Calculated properties

At the PBE0@PBE level, cubic MgZnAl$_{4}$O$_{8}$ (F$\bar{4}$3m) shows a calculated bandgap of 6.89 eV.
According to DFT (PBE), monoclinic ZnSiS$_{3}$ (Cc) (+3% [001] uniaxial strain) has a calculated bandgap of 2.46 eV.
According to optB88-vdW, TiSnS4 (P-6m2) has a calculated bandgap of 0.00 eV.
At the HSE06@PBE level, orthorhombic Cd$_{3}$F$_{2}$Br$_{2}$Cl$_{2}$ (Fmmm) (-0.5% [001] uniaxial strain) shows a calculated bandgap of 3.32 eV.